[RPBE on r2SCAN geometries] cubic AlIr in Pm-3m, Si_Ir defect (remark: not checked against measurements): defect formation energy of dissolved Si, chemical potentials fixed by bulk Si and bulk Ir = 2.98 eV
[r2SCAN+rVV10] fluorinated monoclinic HfO2(-111), with 18.3 F per nm², F atom (bonded to C; one of 3 alike) of intact adsorbed CF3COOH, coverage 0.76 per nm² (remark: the surface is metastable, as it has a lower form; a bond of the surface opens): F–C bond length = 1.34 Å, z coordinate relative to the highest non-hydrogen atom of the slab without adsorbate = 3.3 Å
[DFT-r2SCAN] c-Si, Zn_Si-C_i pair, net spin moment: 0 μB for charge 0, 1 μB for charge -1, metastable defect configuration for charge 0 (remark: the same atoms are lower as another defect; such values missed their lab check): emission FWHM at 0 K for electron capture in charge state 0 = 0.09 eV, spectral width of the emission at T = 0 K (h⁺ capture, initial q = -1) = 0.09 eV
[r2SCAN-D4/SMD//B3LYP-D4] aqueous cleavage of the Si-Ge bond of SiH-Ge at a corner of a ten-atom cage cut from silicon and capped with H, as on a (111) face, with Si elsewhere (a cluster model of SiGe) by F⁻, 3 additional explicit H₂O, etchant at 1 mol L⁻¹, alternative pathway (associative) rather than the lowest found (remark: this method missed its lab check; rough, as a constrained structure stands in for a saddle; ωB97M-V's barriers for Ge and SiGe are far above those from measured etch rates): Gibbs energy of activation at 25 °C taken as the largest increase from the reactants or any preceding minimum = 88.6 kJ mol⁻¹
[r2SCAN on r2SCAN+rVV10 geometries] Cu(100) (clean surface), Cl atom (bonded to 4 Cu of the surface) of reacted Si2Cl6 (split into Cl5Si2 (on Cu) and Cl (on Cu)), at a coverage of 0.99/nm² (remark: other products may be lower): Bader charge on Cl in the ground state = -0.57 e, Bader atomic charge q(Cl) in the core-hole final state, hole charge counted = -0.05 e, screening electrons gained by the adsorbate with the core hole (Bader count, which overstates charge transfer) = 0.55
[PBEsol ΔSCF on r2SCAN+rVV10 geometries] hydroxylated MgO(111) surface with 13.1 bridging OH groups per nm², surface O atom (bonded to H and 2 Mg, and to Si of the adsorbate; donating an H bond to Cl; 0.3 Å above the adsorbate-free surface's top heavy atom; one of 2 alike) beside reacted SiH2Cl2 (split into SiH2 (on O) and 2 × Cl (with no bond to the surface)), at a coverage of 1.09/nm² (remark: its lab check passed, but had no case like this; other products may be lower): E_B(O 1s) (adsorbate-free surface E_vac = 0, calibrated to one experimental line) = 534.97 eV, O 1s relative binding energy (substrate line set to zero) = 2.61 eV
[HSE06 on r2SCAN geometries] non-crystalline In-Zn oxide of metal composition In:Zn = 5:1, O atom (bonded to 4 In; 2.80 Å from the defect) at interstitial H (charge -1; as H on metal; nearest metals In at 1.8 Å, In at 2.2 Å, In at 2.8 Å, In at 3.0 Å and In at 3.3 Å) (remark: such values missed their lab check; a learned potential made the glass; the structure isn't a minimum in HSE06; usually not the lowest form at this charge): C_Q(¹⁷O) = -2.00 MHz
[PBEsol on HSE06 geometries] theta-Al2O3 in C2/m, Ga_Al-Si_Al pair, charge 0, spin 1/2, on the Al site with 4 O at a mean 1.77 Å and the Al site with 4 O at a mean 1.77 Å, about C1 symmetry, nucleus: O with 2 Al at 1.82 to 1.83 Å and 1 Ga at 1.84 Å, 3.34 Å from the atom with the most spin (remark: this charge is never the stable one): a_iso(¹⁷O) = -91.3 MHz, anisotropic ¹⁷O hyperfine coupling constant b (A∥ = a + 2b) = -8.58 MHz, ¹⁷O nuclear quadrupole coupling e²Qq/h = 3.40 MHz, ∫(ρ↑ − ρ↓) dV over the atom's Voronoi cell = 0.063 electrons
[DFT-r2SCAN] a-In–Ga–Zn–O with cation ratio In:Ga:Zn = 3:2:1, In atom (neighbours O at 2.05, 2.10, 2.12, 2.14 and 2.19 Å; nearest metal Ga at 3.09 Å; 3.77 Å from the defect) at an O vacancy holding one H (charge 0; as H on metal; the missing O was bonded to 1 In, 1 Ga and 2 Zn; nearest metals Zn at 1.9 Å, Ga at 1.9 Å, Zn at 2.4 Å, In at 2.4 Å and Ga at 2.6 Å) (remark: a learned potential made the glass; this form is never the stable one in HSE06): s contribution to the local spin moment in the PAW sphere = 0.001 electrons, p-electron spin moment of the atom within its PAW sphere = 0.001 electrons, d contribution to the atomic spin moment inside the PAW sphere = 0.001 electrons
[r2SCAN+rVV10//rev-vdW-DF2] HfSi(210) surface step from Si2H6* + F* to SiH3SiH2* + HF* (reaction on the Si-terminated slab, bulk cell b < c < a) (remark: the same calculation in rev-vdW-DF2 missed its lab check; an adsorbate has partly split; only an estimate, as no saddle converged): activation energy relative to the separately adsorbed reactants = 1.63 eV
[HSE06 on r2SCAN geometries] non-crystalline In-Ga oxide of metal composition In:Ga = 2:1, O atom (bonded to 4 In; 3.71 Å from the defect) at interstitial H (charge +1; as a hydroxyl; nearest metals In at 2.3 Å, Ga at 2.4 Å, Ga at 2.7 Å, In at 3.0 Å and In at 3.2 Å) (remark: such values missed their lab check; a learned potential made the glass): C_Q(¹⁷O) = -3.21 MHz
[RPBE] Ru in P63/mmc, ordered Co-for-Ru substitution (1 per 16 Ru sites), P-6m2 Ru15Co cell, zero net charge, [0001] tensile loading, transverse and shear stresses relaxed (remark: may be of another magnetic state): Cauchy stress at 1% tensile strain = 4.98 GPa, Cauchy stress at 2.5% tensile strain = 12.0 GPa, Cauchy stress at 5% tensile strain = 22.4 GPa, Cauchy stress at 7.5% tensile strain = 30.9 GPa, Cauchy stress at 8.8% tensile strain = 33.9 GPa, Cauchy stress at 9.4% tensile strain = 34.9 GPa
[DFT-HSE06] monoclinic ZrO2, Zn_Zr defect, charge -1, spin 1/2, about C1 symmetry, nucleus: Zr with 7 O at 2.02 to 2.33 Å, 4.67 Å from the atom with the most spin (remark: this charge is never the stable one; the isotropic part is numerically unsure by about 3 MHz; the isotropic part lacks core polarization): zirconium-91 principal hyperfine coupling (smallest in magnitude) = -5.95 MHz, ⁹¹Zr hyperfine interaction tensor eigenvalue of second-largest magnitude = -6.04 MHz, ⁹¹Zr hyperfine interaction tensor eigenvalue of greatest magnitude = -9.51 MHz
[r2SCAN on HSE06 geometries] ordered Hf0.5Zr0.5O2 in Pc, Sc_Hf-H_i pair, polar orthorhombic phase, Hf and Zr in alternate (001) planes, charge +1, spin 1/2, about C1 symmetry, nucleus: O with 1 Hf at 2.03 Å, 1 Sc at 2.11 Å and 1 Zr at 2.16 Å, 2.65 Å from the atom with the most spin (remark: the sign means little, as η is near 1): ¹⁷O nuclear quadrupole coupling e²Qq/h = 0.95 MHz
[RPBE//rev-vdW-DF2] loss of N(CH3)2 from Ta(N(CH3)2)4(NH2)* to give Ta(N(CH3)2)3(NH2)* + N(CH3)2* on N-terminated ε-TaN(10-11): barrier height from the adsorbed reactant to the transition state = 0.12 eV
[LAK with a full core hole on r2SCAN geometries] low-density a-InGaZnO4 (ρ = 4.75 g/cm³), O atom (neighbours Ga at 1.85 Å (which has 4 O), In at 2.11 Å (5 O), In at 2.12 Å (6 O)), defect-free, melt-quenched sample 8, broadened by 1 eV, energy scale aligned to the experimental peak of ZnO (remark: such values missed their lab check; a learned potential made the glass): O K-edge absorption threshold (taken at a cross-section of 0.25 Mb) = 531.70 eV, O K-edge XAS centroid (528–548 eV) = 538.47 eV, location of the 1st of 3 maxima in the O K-edge absorption cross-section = 533.6 eV, photon energy of O K-edge absorption peak 2 of 3 = 535.9 eV, O K-edge photoabsorption peak location (no. 3 of 3) = 542.0 eV